| crystal | symmetry | system | measured | functional | remark | result |
|---|---|---|---|---|---|---|
| intermetallic Mo2Al (10-11) surface | No. 164 | 4.4 Å thick film | - | DFT-PBEsol | - | surface energy 2.5 J/m² |
| CoPdGe4 (cobalt palladium germanide) | No. 166 | neutral hydrogen in an interstitial position (H_i), supercell size: 24 atoms | - | DFT (r2SCAN) | - | largest atomic shift in the host crystal 0.294 Å |
| LiRuO3 (lithium ruthenium oxide) | No. 11 | (001) surface plane, 14.2 Å thick film | - | DFT (r2SCAN) | - | workfunction 6.0 eV |
| Mg4LaIr2 | P42/mnm | (100) surface, 8.4 Å film | - | vdW-DF-C09 | - | electronic density of states near the Fermi level (within about 0.2 eV) 0.334 states/eV per atom |
| Sn4S6SeTe | No. 156 | - | - | r2SCAN+D3(BJ)-ATM | doubtful | electronic density of states near the Fermi level (within about 0.4 eV) 0.125 states/eV per atom |
| Ga2Al3PAs4 | No. 160 | neutral missing arsenic atom (V_As) (site 4 of 4), supercell size: 70 atoms | - | DFT (r2SCAN) | - | net spin magnetic moment per cell 1 Bohr magnetons; largest local spin magnetic moment μ_spin 0.202 Bohr magnetons |
| Ga3AlP3Sb | No. 25 | - | - | hybrid DFT (HSE06) | - | calculated width of the largest electronic gap close to EF 1.437 eV; calculated electronic gap between occupied and empty levels 1.437 eV |
| ScGe2 (scandium germanide) | No. 11 | - | ScGe2 (ZrSi2 type): band gap = 0 eV (a metal, no gap) | hybrid DFT (HSE06) | - | calculated bandgap energy 0.0 eV |
| Li2O | Pnma | P substituting for O, 25% P | - | AM05 | - | calculated electronic gap between occupied and empty levels 0.000 eV |
| P2S3 | No. 31 | 2D slab, 3-layer slab | - | HSE06+D3 | - | valence band maximum below the vacuum level 6.7 eV |
| Hf2VC3 (hafnium vanadium carbide) | No. 139 | (110) surface plane, 6.7 Å thick film | - | SevenNet-0 (machine-learned potential) | - | surface energy 1.4 J/m² |
| Mg4Se3S | No. 160 | - | - | DFT (r2SCAN) | - | Voigt–Reuss–Hill shear modulus 8.44 GPa; aggregate Young's modulus Y (VRH) 23.58 GPa; formation energy referenced to the I-43m phases of MgSe and MgS 1.573 meV atom⁻¹; Hill-averaged Poisson ratio 0.398; polycrystalline P-wave velocity 4.547 km s⁻¹; speed of sound (shear waves, polycrystal) 1.874 km s⁻¹ |
| intermetallic Pd2Ni (001) surface | No. 139 | 21.8 Å thick film | - | hybrid DFT (HSE06) | doubtful: it includes the strain energy of another functional's geometry | surface energy 1.4 J/m² |
| RaCa2As2 (radium calcium arsenide) | No. 164 | (11-20) surface plane, 9.7 Å thick film | - | DFT (r2SCAN) | - | calculated bandgap energy 1.3 eV |
| intermetallic ZrNi4Ga | No. 216 | neutral zirconium on the nickel site (Zr_Ni), supercell size: 24 atoms | - | r2SCAN-L | - | electronic density of states near the Fermi level (within about 0.4 eV) 0.726 states/eV per atom |
| NbNi2Si2 (niobium nickel silicide) | No. 139 | (100) surface plane, 5.4 Å thick film | - | DFT-PBEsol | - | surface energy 2.6 J/m² |